compound; space group; functional; result
TmTl2CsCl6; R3, no. 146; r2SCAN+rVV10; "effective mass of electrons in the (001) plane 1.4 m₀; me*[001] 0.70 m₀"
Ba2YRhO6; Fm-3m; r²SCAN; "K/μ 1.90; longitudinal speed of sound 6.23 km s⁻¹; transverse sound velocity 3.47 km s⁻¹; mean acoustic wave velocity 3.86 km s⁻¹; Debye characteristic temperature 472 K; amorphous limit of the lattice thermal conductivity 1.2 W/mK"
Cu2Ba3Sb4; C2/m, no. 12; r2SCAN+rVV10; formation energy -0.78 eV/atom
KSr2PuCl8; P2/m; r2SCAN+rVV10; "magnitude of ms(Pu) with SOC 4.56 Bohr magnetons; spin contribution to the total magnetic moment with SOC 4.86 μB per formula unit"
SnInCu2Se4; I-42m, no. 121; r2SCAN+rVV10; DOS at EF 0.39 per eV per atom
Nb2SiTe4; P2/m; r2SCAN+rVV10; maximum ρλ over the transport axes 617 ×10⁻¹⁶ Ω m²
AlSc3O6; R-3, no. 148; r²SCAN; theoretical bandgap energy 4.98 eV
cesium triiodide (CsI3); Pnma, no. 62; r2SCAN+rVV10 shifted to the HSE06 gap; "real part of the refractive index for E ∥ a at 589 nm 3.01; nb(589 nm) 1.84; real part of the refractive index for E ∥ c at 589 nm 2.70"
SnAg2BaSe3S; P1, no. 1; r2SCAN+rVV10; "5p-projected electron count per Sn site in the occupied bands 2.1; 4p-projected electron count per Se site in the occupied bands 4.8; selenium 4p band centre (filled states only, valence band top at zero) -3.38 eV; 3p-projected electron count per S site in the occupied bands 4.9; sulfur 3p band centre (filled states only, valence band top at zero) -3.67 eV"
HfAg2KF8; P-1, no. 2; r²SCAN; "electron density-of-states effective mass 18 m₀; conduction-band effective DOS at 300 K 1.9e+21 per cm³; gap to the next-higher conduction band in the same spin channel 3.11 eV; hole effective mass mh* 30 m₀; density-of-states mass md* for holes 12 m₀; effective density of states in the valence band at 300 K 1.1e+21 per cm³"
Rb5Br2Cl3; C2/m, no. 12; r2SCAN+rVV10; formation energy -2.12 eV/atom
ZnNi6MgN2; Fm-3m, no. 225; r²SCAN; "shear modulus of elasticity 72.3 GPa; Young modulus 194 GPa; Poisson's coefficient ν 0.34; mass density 7.40 g/cm3; bulk modulus (K) 202 GPa; AU 0.54"